| formula | symmetry | system | method | remark | substitution energy [eV] |
|---|---|---|---|---|---|
| magnesium orthovanadate | Cmce | Cr(Mg) defect (site 1 of 2), 1 in 6 | r²SCAN | - | 2.15 |
| Bi3Se4 | R-3m | Sn(Bi) defect (site 2 of 2), 1 in 12 | r2SCAN+D3(BJ) | - | -0.58 |
| Ti3Bi | Pm-3n | Si(Bi) defect, 1 in 8 | r²SCAN | - | -1.42 |
| wolframite indium orthotantalate | P2/c | Nb(Ta) defect, 1 in 4 | HSE06 | doubtful | 0.71 |
| Zr5Ge3 | P6_3/mcm | Sb(Ge) defect, 1 in 12 | r²SCAN | - | 0.35 |
| η2-AlCu | - | In(Cu) defect (site 3 of 3), 1 in 15 | HSE06 | - | 2.05 |
| zirconium monosulfide | P4/nmm | Au(Zr) defect, 1 in 16 | HSE06 | doubtful: the cell isn't fully relaxed | 2.47 |
| TiTa5Al2C4 | P-3m1 | Zr(Ta) defect (site 2 of 3), 1 in 20 | MACE-MPA-0 (machine-learned potential) | - | -0.13 |
| ordered Mg0.4Cd0.4Zn0.2S | Imm2 | Cl(S) defect (site 5 of 5), 1 in 15 | MACE-MPA-0 (machine-learned potential) | - | -0.01 |
| CsMg4As3 | P4/mmm | Ge(As) defect (8-fold site), 1 in 12 | GGA-PBEsol | - | 1.67 |
| Al2O3 | Pbcn | Sb substituting for Al, 1 in 16 | r²SCAN | - | 7.89 |
| Cu3Mo2O9 | P-1 | H(O) defect (site 3 of 9), 1 in 18 | r²SCAN | doubtful | 3.26 |
| β-Ga2Se3 | Cc | Bi substituting for Se (site 2 of 3), 1 in 30 | r²SCAN | - | 2.09 |
| delafossite PdCoO2 | R-3m | Rh(Co) defect, 1 in 7 | rMS-RPBEl | doubtful: it includes the strain energy of another functional's geometry | 1.60 |
| mitrofanovite Pt3Te4 | - | Re(Pt) defect (next to 3 Pt and 3 Te), 1 in 12 | r2SCAN+SOC | doubtful: it includes the strain energy of another functional's geometry | 2.35 |
| barium bismuth oxide | R3 | P(Bi) defect (site 2 of 2), 1 in 8 | SevenNet-l3i5 (machine-learned potential) | - | -2.09 |